Simulation summary

- MgZr₄InN₂ in No. 187: r2SCAN mean interband ε2 from 800 to 2500 nm 35
- Hg₂GeSe in No. 31: r2SCAN+rVV10 mean interband ε2 from 800 to 2500 nm 26
- La₂Pd₆B in No. 166: r2SCAN mean interband ε2 from 800 to 2500 nm 29
- Mg₃Ni₂Sn₂ in No. 166: r2SCAN mean interband ε2 from 800 to 2500 nm 18